Fe₃Co₂Ni (space group P2/m) | DFT (r2SCAN) | N(E) within ~0.4 eV of E_F: 0.648 states/eV per atom | spin polarization near the Fermi level: -62.59 % | maximum atom-resolved spin moment: 2.958 Bohr magnetons
BaAu₅ (space group P6/mmm) | DFT (LDA) | N(E) within ~0.4 eV of E_F: 0.387 states/eV per atom
BaSrZrNbO₆ (space group F-43m), neutral Sr antisite on the Ba site, 40 atoms per supercell | optB88-vdW (remark: doubtful) | N(E) within ~0.4 eV of E_F: 0.203 states/eV per atom
ZrTe2 (space group P-3m1), neutral Li interstitial, 27-atom cell | PBE+D3(BJ) | N(E) within ~0.4 eV of E_F: 0.359 states/eV per atom
SnGe (space group P-3m1), neutral B interstitial, 36 atoms per supercell | DFT (r2SCAN) | N(E) within ~0.4 eV of E_F: 0.423 states/eV per atom
TiNbCo₄ (space group F-43m) | DFT-PBEsol | N(E) within ~0.4 eV of E_F: 1.447 states/eV per atom | spin polarization near the Fermi level: -6.01 % | maximum atom-resolved spin moment: 0.258 Bohr magnetons
LiAg₃Se₂ (space group C2/m) | DFT-PBE (remark: doubtful) | N(E) within ~0.4 eV of E_F: 0.048 states/eV per atom
SrHfSb₄ (space group Aem2) | DFT-PBEsol | N(E) within ~0.4 eV of E_F: 0.463 states/eV per atom